DFT results

HSE06 hybrid DFT gives C40 tantalum digermanide a K<sub>0</sub> of 169 GPa.